| Formula | Symmetry | Functional | Result |
|---|---|---|---|
| tetragonal CrNb₅O₆ | P4/mmm, No. 123 | r2SCAN meta-GGA | largest atomic magnetic moment 2.51 μ_B; μ0M 0.00 T; spin polarization ratio at the Fermi energy (absolute value) 0.00 %; energy of the lowest non-ferromagnetic order relative to the ferromagnetic state -168 meV per magnetic atom |
| orthorhombic MgFeTa₄O₁₂ | Cmmm, No. 65 | r2SCAN meta-GGA | largest atomic magnetic moment 3.43 μ_B; μ0M 0.00 T; energy of the lowest non-ferromagnetic order relative to the ferromagnetic state -7 meV per magnetic atom |